Simulation summary

We ran r2SCAN+rVV10 on Os(0001) on CaO(001) (rock salt structure) and found that its interface spacing is 2.47 Å.
When TiAl2 on top of InGaAs2(001) is calculated with r2SCAN meta-GGA, the interfacial energy is 0.74 J/m2.
When the LaInO3(100)/La(111) interface is calculated with r2SCAN+rVV10 (remark: the interface didn't stay intact; this method failed its lab check), the work of separation is 3.32 J/m2, the W_ad (capped at 2γ_metal) is 1.70 J/m2 and the wetting angle θ is 0 degrees.
When a cubic BeSe(110)/InSe(0001) [P6_3/mmc] stack is calculated with r2SCAN+rVV10, the work of separation is 0.22 J/m2, the shortest distance across the interface is 3.66 Å and the interface dipole potential step ΔV is -0.03 eV.
When an orthorhombic PtO2(100)/cubic ZnSe(110) stack is calculated with r2SCAN+rVV10, the work of separation is 1.31 J/m2, the shortest distance across the interface is 1.91 Å and the interface dipole potential step ΔV is 1.35 eV.
When cubic LaN(100) grown on trigonal Te(10-10) is calculated with r2SCAN+rVV10 with HSE06 band edges, the valence band offset ΔE_v (positive if lower in the substrate) is -0.62 eV and the conduction band offset ΔE_c (positive if lower in the substrate) is -0.39 eV.
When I4/mcm Zr2Ni(101) on I-42m Cu2ZnGeSe4(101) is calculated with r2SCAN+rVV10 (remark: this method failed a lab check: work of separation), the work of separation is 3.43 J/m2.
We ran r2SCAN+rVV10 on an anosovite-type Ta3N5(001)/monoclinic As2Te3(100) stack and found that its work of separation is 0.66 J/m2, its shortest distance across the interface is 3.05 Å and its interface dipole potential step ΔV is -0.02 eV.
When Fe2P-type Pd2Si(10-10) deposited on orthorhombic CrSBr(001) is calculated with r2SCAN+rVV10 with HSE06 band edges (remark: this method failed a lab check: a barrier's change between two metals on one substrate), the Schottky barrier Φ_n is 0.33 eV and the Schottky barrier Φ_p is 1.40 eV.
When a hexagonal NbN(10-10)/cubic BAs(110) stack is calculated with r2SCAN+rVV10, the shortest distance across the interface is 1.50 Å and the interface dipole potential step ΔV is 1.23 eV.
When a cubic SnTe(100)/orthorhombic As2SO6(001) stack is calculated with r2SCAN+rVV10, the work of separation is 0.26 J/m2, the shortest distance across the interface is 2.97 Å and the interface dipole potential step ΔV is 0.13 eV.
When Sb on Ga2AsSb(001) is calculated with r2SCAN with HSE06 band edges (remark: this method failed a lab check: a barrier's change between two contacts on one III–V crystal; this method failed a lab check: a barrier's change between two nitrides or other such compounds on Si or Ge), the Schottky barrier Φ_n is 0.17 eV and the Schottky barrier Φ_p is 0.24 eV.
When ErSi on top of α-Ga2O3(0001) is calculated with r2SCAN meta-GGA, the interfacial energy is -5.84 J/m2.
We ran r2SCAN+rVV10 on a cubic InAs(110)/tetragonal InGaAs2(100) [zincblende (110)] stack and found that its work of separation is 1.48 J/m2, its minimum film–substrate interatomic distance is 2.45 Å and its interfacial dipole shift is -0.19 eV.
We ran r2SCAN+rVV10 on P42/mnm IrO2(110) on Fm-3m Al(100) and found that its work of separation is 3.73 J/m2, its shortest distance across the interface is 1.78 Å and its work function of the film minus that of the substrate is 1.67 eV.
We ran r2SCAN with HSE06's opening on SiO2(amorphous)/HfO2(largely crystalline) with a layer of 75% Ge–25% Gd mixed oxide (remark: a learned potential made the glass; 4f levels left out) and found that its computed slab band-gap energy is 4.783 eV.
When the Zn0.5625Cd0.4375Se0.375Te0.625/InAs heterojunction (substrate: InAs(110)) is calculated with HSE06 with spin–orbit coupling, the valence band offset ΔE_v (positive if lower in the second layer) is -0.282 eV, the computed band gap of the first layer is 1.436 eV and the computed band gap of the second layer is 0.300 eV.
When La(001) on YF3(010) (β-YF3 structure) is calculated with r2SCAN+rVV10 with HSE06 band edges, the Schottky barrier Φ_n is 2.22 eV.
We ran r2SCAN+rVV10 on Pnma LaScO3(001) on Fm-3m Au(110) (remark: an idealized interface; this method failed its lab check) and found that its clamped-ion inverse interface capacitance is 1.6 m²/F and its EOT increase with ions held fixed is 0.6 Å.
We ran r2SCAN+rVV10 with HSE06 band edges on tetragonal Nb3B2(100) deposited on orthorhombic KAs(001) (remark: this method failed a lab check: a barrier's change between two metals on one substrate) and found that its Schottky barrier Φ_n is 0.94 eV and its Schottky barrier Φ_p is 0.40 eV.
We ran r2SCAN+rVV10 on a TiO2(100) [P4_2/mnm]/cubic ZnSe2(100) stack and found that its work of separation is 0.52 J/m2, its shortest distance across the interface is 2.12 Å and its interface dipole potential step ΔV is 0.44 eV.
We ran r2SCAN+rVV10 with dielectric-dependent hybrid r2SCAN band edges on cubic GaAs(110) grown on cubic GaP(110) and found that its valence band offset ΔE_v (positive if lower in the substrate) is 0.58 eV.
We ran r2SCAN meta-GGA on a-ZrO2 with a largely disordered HfV overlayer, with 7 interfacial O atoms per nm² (remark: a learned potential made the glass; this method failed its lab check) and found that its effective metal work function is 3.502 eV.
We ran r2SCAN with HSE06 band edges on PtCoO2 on top of 4H-SiC(000-1) (remark: this method failed its lab check) and found that its Schottky barrier Φ_n is 1.58 eV and its Schottky barrier Φ_p is 1.56 eV.
When a MgCu2-type ZrW2(111)/tetragonal HgCdTe2(001) [zincblende (100)] stack is calculated with r2SCAN+rVV10, the shortest distance across the interface is 2.71 Å and the interface dipole potential step ΔV is -0.75 eV.
We ran r2SCAN+rVV10 with HSE06 band edges on Mo0.75W0.25S2/ZrS2 bilayer and found that its conduction band offset ΔE_c (positive if lower in the bottom layer) is 0.868 eV.
When I-42d AgInSe2(101) on I-42d AgGaTe2(101), fit 2 is calculated with r2SCAN+rVV10 with HSE06 band edges (remark: not checked against measurements), the valence band offset ΔE_v (positive if lower in the substrate) is -0.56 eV and the conduction band offset ΔE_c (positive if lower in the substrate) is -0.74 eV.
When a trigonal CdAs2O6(10-12)/K2NiF4-type Ba2ZrS4(001) stack is calculated with r2SCAN+rVV10, the work of separation is 1.24 J/m2, the shortest distance across the interface is 2.25 Å and the interface dipole potential step ΔV is 2.50 eV.
When I-43d Bi4Ge3O12(110) on R-3c LaAlO3(11-20) is calculated with r2SCAN+rVV10, the work of separation is 1.32 J/m2, the shortest distance across the interface is 1.84 Å and the interface dipole potential step ΔV is -1.09 eV.
We ran r2SCAN+rVV10 on monolayer ZrS2 on WSi2(110) and found that its unrelaxed work of separation W_sep is 0.981 J/m2, its interface distance d is 2.616 Å, its contact work function is 4.293 eV and its ΔE_vac on adding the sheet is 0.934 eV.
When a-Al2O3 with a BiLa overlayer is calculated with r2SCAN with HSE06 band edges (remark: a learned potential made the glass; doubtful), the Schottky barrier Φ_p is 4.997 eV.
When TiSb2 on top of InP(100) is calculated with r2SCAN meta-GGA, the interfacial energy is 0.80 J/m2.